Simulation summary

At the r2SCAN level, the 15 O atoms (those within 4 Å of the defect) at an O vacancy holding one H (charge +1; as H on metal; the missing O was bonded to 3 In; nearest metals In at 2.3 Å, In at 2.7 Å, In at 2.8 Å, In at 2.8 Å and In at 3.6 Å) in amorphous In2O3 (remark: not checked against measurements; a learned potential made the glass; without the cell's charged background, about 0.2 eV higher per unit of positive charge) shows an average O 1s XPS binding-energy shift (initial-state approximation, referenced to the same atoms without the defect) of 0.09 eV.
At the r2SCAN on r2SCAN+rVV10 geometries level, a vacuum-separated HfO₂ (1̄01) slab containing 8 cation layers and constructed from the monoclinic structure (space group P21/c) (1 O removed per 35 Å² of each surface, with 2 Cl added in place of each) (remark: not checked against measurements) shows a γ_surf (mean of both faces, relative to the crystal and free HCl and H2O at 0 K) of 0.59 J m⁻², a ΔE vs. bulk m-phase (P21/c) and free HCl and H₂O at 0 K of 158.6 meV per cation, an E_sub per substitution of 2 Cl for one O on the pristine slab, using HCl and producing H₂O (negative when energetically favoured) of -2.229 eV and an absolute electrostatic potential energy difference between the vacuum regions on either side of the slab of 0.00 eV.
At the r2SCAN with semicore states level, a Zn atom (bonded to 4 O at 1.88 to 2.08 Å) (the 3rd highest in coupling of 3 such) in amorphous In-Ga-Zn oxide (In:Ga:Zn = 1:1:4) (defect-free, quenched sample 2) (remark: such values missed their lab check; a learned potential made the glass) shows a C_Q (e²qQ/h) of ⁶⁷Zn of -24.0 MHz.
According to HSE06, the nitrogen-on-oxygen substitutional defect in InGaZnO₄ (amorphous, low density, 5.24 g/cm³) (remark: a learned potential made the glass; not checked against measurements, and a related check on crystals missed) has an O vacancy filling energy standard deviation across sites (½N₂ as the source, initial charge 0, final charge -1, Fermi energy at the CBM) of 0.55 eV and an O vacancy filling energy standard deviation across sites (½N₂ as the source, initial charge +2, final charge -1, Fermi energy at the CBM) of 0.57 eV.
At the PBE0-D3(BJ)//ωB97X-D3(BJ) level, gaseous RuF2 (name: ruthenium difluoride) (remark: not checked against measurements) shows a first vertical ionization energy of 10.53 eV, an adiabatic ionization energy (AIE) of 10.31 eV, an EA_v of 1.76 eV, an adiabatic EA of 1.82 eV and a VDE (anion) of 1.95 eV.
At the PBE0-D3(BJ)//ωB97X-D3(BJ) level, the reaction SiHFBr₂(g) + e⁻ → SiFBr₂⁺(g) + H⁻(g) + e⁻ (remark: not checked against measurements) shows a thermodynamic threshold (T = 0 K) of 11.10 eV.
According to binary-encounter-Bethe (BEB) theory on Hartree-Fock orbitals with an ωB97M-V threshold, gaseous PH2(tBu) (name: (tert-butyl)phosphine) (remark: not checked against measurements) has a total electron impact ionisation cross-section at 10 eV of 0.166 Å², a total electron impact ionisation cross-section at 12 eV of 0.622 Å², a total electron impact ionisation cross-section at 15 eV of 1.94 Å², a total electron impact ionisation cross-section at 20 eV of 5.30 Å², a total electron impact ionisation cross-section at 30 eV of 10.2 Å² and a total electron impact ionisation cross-section at 50 eV of 14.1 Å².
At the CCSD(T)//ωB97X-D3(BJ) level, the polar dissociation of an isolated Ru(CO)₃(N₂) molecule to Ru(CO)₂(N₂)⁻ and CO⁺ by electron impact (remark: not checked against measurements; some of this molecule's thresholds have a large triples correction) shows a thermodynamic threshold (T = 0 K) of 14.13 eV.